Relaxed structures from a DFT study of the reaction TiF4* → TiF3* + F* on Al-terminated γ-TiAl(110) precovered with 6.6 C2H5 per nm²

They can include metastable forms and reference structures, such as a clean host or a free molecule. Learned potentials proposed many of the starting structures, and made any amorphous part.

A slab (Al48C18H45Ti36), relaxed in rev-vdW-DF2 with the first 48 atoms held:
147
Lattice="12.1905 0 0 -4.0635 11.2331 0 0 0 27.5" pbc="T T F"
Al 0 1.404 6
Al 4.064 1.404 6
Al 8.127 1.404 6
Al 0 4.212 6
Al 4.064 4.212 6
Al 8.127 4.212 6
Al 0 7.021 6
Al 4.064 7.021 6
Al 8.127 7.021 6
Al 0 9.829 6
Al 4.064 9.829 6
Al 8.127 9.829 6
Ti 2.032 0 7.404
Ti 6.095 0 7.404
Ti 10.159 0 7.404
Ti 2.032 2.808 7.404
Ti 6.095 2.808 7.404
Ti 10.159 2.808 7.404
Ti -2.032 5.617 7.404
Ti 2.032 5.617 7.404
Ti 6.095 5.617 7.404
Ti -2.032 8.425 7.404
Ti 2.032 8.425 7.404
Ti 6.095 8.425 7.404
Al 0 1.404 8.808
Al 4.064 1.404 8.808
Al 8.127 1.404 8.808
Al 0 4.212 8.808
Al 4.064 4.212 8.808
Al 8.127 4.212 8.808
Al 0 7.021 8.808
Al 4.064 7.021 8.808
Al 8.127 7.021 8.808
Al 0 9.829 8.808
Al 4.064 9.829 8.808
Al 8.127 9.829 8.808
Ti 2.032 0 10.212
Ti 6.095 0 10.212
Ti 10.159 0 10.212
Ti 2.032 2.808 10.212
Ti 6.095 2.808 10.212
Ti 10.159 2.808 10.212
Ti -2.032 5.617 10.212
Ti 2.032 5.617 10.212
Ti 6.095 5.617 10.212
Ti -2.032 8.425 10.212
Ti 2.032 8.425 10.212
Ti 6.095 8.425 10.212
Al 8.139 6.997 11.548
Al 0.002 1.429 11.588
Al 8.12 4.148 11.646
Al 0.009 4.209 11.593
Al -0.007 7.016 11.639
Al 4.046 7.042 11.632
Al 0.006 9.834 11.602
Al 4.056 9.831 11.607
Al 8.15 9.864 11.595
Al 4.067 1.428 11.662
Al 8.114 1.355 11.709
Al 4.048 4.244 11.691
Ti 10.124 5.555 12.949
Ti -2.078 8.398 12.919
Ti 2.022 0.059 12.994
Ti 6.146 5.643 12.956
Ti 6.26 8.441 12.972
Ti 10.168 2.741 13.085
Ti 6.067 2.784 13.1
Ti 2.014 2.89 13.095
Ti 1.941 5.682 13.141
Ti 6.192 11.227 13.08
Ti 1.878 8.439 13.228
Ti 1.984 11.144 13.165
Al 4.202 7.029 14.247
Al 8.188 6.995 14.228
Al 4.212 9.704 14.186
Al 0.125 1.394 14.283
Al -0.142 4.238 14.264
Al -0.282 9.769 14.279
Al 4.003 1.416 14.639
Al 8.027 4.261 14.64
Al 8.257 9.784 14.644
Al -0.27 7.008 14.656
H 9.75 0.42 15.038
C 10.363 1.382 15.042
H 9.588 2.218 14.953
H 2.546 3.423 14.976
C 1.787 4.278 15.075
Al 5.108 4.31 15.068
H 2.402 5.241 15.065
Al 6.899 1.695 15.258
H 1.984 10.812 15.318
C 1.492 9.789 15.403
H 0.58 10.105 15.986
H 2.069 7.932 16.438
H 3.359 9.13 16.369
C 10.91 1.538 16.493
C 1.286 4.157 16.543
C 2.267 9.009 16.482
H -0.202 1.304 16.599
C -0.86 6.995 16.616
H -1.679 7.735 16.573
C 3.649 1.331 16.659
H 2.884 2.119 16.745
C 8.375 4.498 16.657
H 0.378 4.75 16.734
H -1.386 6.023 16.664
H 8.562 6.685 16.689
H 6.356 8.3 16.657
C 8.083 9.638 16.667
H -1.612 10.713 16.72
H 10.779 2.575 16.833
H 1.058 3.111 16.785
H 9.451 4.279 16.789
H 7.999 0.091 16.912
C 4.719 4.591 17.023
H 8.832 8.886 16.974
H 5.935 9.981 16.961
C 7.594 1.11 17.054
H 3.276 6.241 17.074
H 10.399 0.865 17.196
H 4.514 1.725 17.212
H 8.474 1.749 17.22
H 7.838 3.732 17.24
C 8.052 5.873 17.239
H 6.977 6.091 17.199
H 4.955 6.775 17.16
C 6.701 9.213 17.168
H -3.792 10.568 17.166
H 2.043 4.508 17.259
C 3.115 0.079 17.365
H 4.01 3.828 17.375
H 5.675 4.33 17.514
C 4.265 5.98 17.484
H 2.009 9.375 17.491
H -0.137 10.648 17.707
C -0.079 7.212 17.915
H 0.856 6.632 17.969
H 0.192 8.268 18.052
H 2.535 0.33 18.271
H 5.89 0.442 18.275
C 6.739 1.138 18.328
H 8.374 5.978 18.291
H 6.684 9.017 18.255
H 6.326 2.139 18.527
H 4.184 6.053 18.583
H -0.685 6.927 18.792
H 7.336 0.853 19.211
